DFT results

We ran HSE06-D3(BJ)//r²SCAN+rVV10 on the etch step HBr(g) → Br (on 1 Ga) + H (on 1 P) (HBr splitting its H-Br bond, starting over Ga and P) on bare GaP(110) (1.25 nm² cell) (remark: not checked against measurements) and found that its energy of adsorption before the reaction step (negative if bound) is -0.50 eV, its product energy with respect to the separated reactants is -1.62 eV and its net energy change ΔE from infinitely separated reactants to the lowest-energy product structure found for the same dissociation (whether or not bonded as in the equation) is -1.83 eV.
When an O atom (bonded to 2 In and 2 Zn; 2.73 Å from the defect) at an O vacancy holding two H (charge 0; as two H on metals; the missing O was bonded to 2 In and 2 Zn; nearest metals In at 2.1 Å, Zn at 2.2 Å, Zn at 2.4 Å, In at 2.8 Å and Zn at 3.0 Å) in amorphous In-Zn oxide (In:Zn = 1:2) is calculated with DFT (r2SCAN) (remark: not checked against measurements; a learned potential made the glass; includes a lasting rearrangement of the glass; with the core hole its sign may differ), the initial-state oxygen 1s core-electron binding energy minus its mean value in the film without defects is 0.01 eV and the change in the atom's initial-state O 1s binding energy on introducing the defect is 0.12 eV.
When the ligand transfer F* + AlCl(CH3)2 → Cl* + AlF(CH3)2, which hands Cl to a top Al atom (originally bonded to 5 F) on α-AlF3 (11-20) (1.39 nm² cell) is calculated with r²SCAN+rVV10, the chlorine-aluminum distance in the transition-state geometry, for the bond that forms is 2.20 angstrom, the aluminum-fluorine distance in the transition-state geometry, for the bond that forms is 1.83 angstrom, the interatomic Al-Cl distance in the activated complex (bond cleaved by the reaction) is 2.62 angstrom, the interatomic F-Al distance in the activated complex (bond cleaved by the reaction) is 1.81 angstrom and the lower bound on the imaginary frequency of the transition state is 84 cm⁻¹.
We ran DFT (r2SCAN) on substitutional Bi on the Ru site in amorphous Ru50Zr50 (mean over sites) (remark: not checked against measurements; a learned potential made the glass; only 2 sites gave a value; sites were chosen for an easy hop of the host's atom) and found that its Em (hop into adjacent Ru vacancy) is 0.91 eV.
When an O vacancy with added H and F near the interface of orthorhombic Hf0.5Zr0.5O2(100) on amorphous SiO2 (0.3 Å into the orthorhombic Hf0.5Zr0.5O2 from interface 1) is calculated with DFT (r2SCAN) (remark: one site in one model; not checked against measurements), the binding energy of H and F relative to the free atoms (positive = bound), charge +2 in initial and final configurations is 7.45 eV, the binding energy of H and F relative to the free atoms (positive = bound), charge +1 in initial and final configurations is 7.20 eV, the binding energy of H and F relative to the free atoms (positive = bound), charge 0 in initial and final configurations is 8.06 eV, the binding energy of H and F relative to the free atoms (positive = bound), charge -1 in initial and final configurations is 7.90 eV, the binding energy of H and F relative to the free atoms (positive = bound), charge -2 in initial and final configurations is 7.99 eV and the binding energy (positive if bound) relative to a free H atom and a free F atom (Fermi level at the VBM of orthorhombic Hf0.5Zr0.5O2) is 7.45 eV.
When interstitial Nb in TiSi2 [Cmcm] is calculated with optB86b-vdW on r²SCAN geometries (remark: not checked against measurements; it pushes an atom of Ti off its site), the heat of solution of Nb from bulk niobium is 4.20 eV.
We ran hybrid DFT (HSE06) on interstitial O near the interface of SiO2 on Si(111) (0.6 Å into the Si from interface 1, bonded to 2 Si at charge 0, bonded to 2 Si at charge -2) (remark: one site in one model; one charge is only metastable; its depth differs with its charge; this method missed its lab check; includes rebonding) and found that its total mass-weighted displacement, 0/-2 is 10.0 amu^½ Å.
When the fourth intermediate in the aqueous cleavage of the Si-N bond of SiF3-NHSi(CH3)3 (a cluster model of SiCN) by H3PO4 (3 further explicit waters, etchant at 1 mol/L, associative path; at this point: adduct) is calculated with B3LYP-D4/C-PCM, the Si–N distance to the leaving group is 1.929 angstrom.
When gaseous Ru(NH2)3F2 is calculated with ωB97M-V//ωB97X-D3(BJ), the lowest-energy spin multiplicity is 2.
We ran rev-vdW-DF2 on Sb in place of one Ti atom 5.1 Å below the Si/Ti-terminated Ti5Si3(0001) surface (remark: this method missed its lab check on pure metals) and found that its E_form(Sb_Ti) with respect to SbH3(g) − 3/2 H2(g) and solid Ti is 1.06 eV.
When an O atom (bonded to 2 In, 1 Ga and 1 Zn; to 2 In and 1 Zn without the defect; 3.85 Å from the defect) at an O vacancy with one H 4.2 Å away (charge -1; as H on metal; the missing O was bonded to 2 In and 2 Ga; the metals nearest to the vacant site are In at 1.6 Å, Zn at 1.8 Å, Ga at 1.9 Å, Ga at 3.1 Å and Ga at 3.6 Å) in amorphous In-Ga-Zn oxide (In:Ga:Zn = 2:3:1) is calculated with LAK on r²SCAN geometries (remark: such values missed their lab check; a learned potential made the glass; it may ionize in a larger cell; metals trap two of the electrons, and in HSE06 such forms are almost never as stable as charge +1), the ¹⁷O quadrupolar coupling constant C_Q is -1.37 MHz.
We ran DFT (r2SCAN) on Al on Si's site next to a vacancy of Si in 4H-SiC [P63mc] (on the hexagonal site of Si and the quasi-cubic site of Si, net spin 1 μB at charge 0 and 2 μB at charge -1, in a metastable form at charge 0) (remark: the same atoms are lower as another defect; may be a broken-symmetry spin state; the spin is unsure; the pair isn't bound at some charges; this method missed its lab check) and found that its (0/-) defect level above the top of the valence band is 0.33 eV and its (0/-) defect level below the bottom of the conduction band is 2.28 eV.
When the reaction Ru(tmm)(CO)3* → Ru(tmm)(CO)2* + CO* on Al-terminated RuAl(100) precovered with 1.9 tmm per nm² (1.61 nm² cell, tmm: trimethylenemethane) is calculated with r²SCAN+rVV10//rev-vdW-DF2 (remark: the same calculation in rev-vdW-DF2 missed its lab check on clean surfaces' barriers; it binds differently on the clean surface), the ΔEa,app (covered − clean), with gas-phase reference states is -0.28 eV.
When a complex of a P-on-Te substitution and H in an interstitial position in CdTe (charge 0, C3v symmetry, atom: the defect's P, with 1 H and 3 Cd as neighbours) is calculated with DFT (r2SCAN) (remark: the structure may be metastable in r2SCAN), the single-atom spring constant k_max along the stiffest direction with all other atoms clamped is 21.4 eV/Å², the second-largest eigenvalue of the single-atom Hessian (all other atoms frozen) is 9.69 eV/Å² and the on-site force constant along the softest direction (all other atoms fixed) is 9.67 eV/Å².
When a single N-for-O substitution in an amorphous oxide with cation composition In:Ga:Zn = 5:1:3 (at an O site originally bonded to Zn at 1.91 Å, Zn at 1.99 Å, In at 2.25 Å) is calculated with hybrid DFT (HSE06) (remark: a learned potential made the glass; not checked against measurements, and a related check on crystals missed; a single hole may be bound too weakly; one site in one model), the (+/0) defect level below the bottom of the conduction band is -0.05 eV and the (+/0) defect level above the top of the valence band is 1.95 eV.
When rock-salt GaN co-doped with 16.7 at.% Zn and 16.7 at.% Sn (cation basis) (stress-free, one quasi-random Ga32Zn8Sn8N48 cell) is calculated with r²SCAN+rVV10, the volume per cation is 19.93 Å³.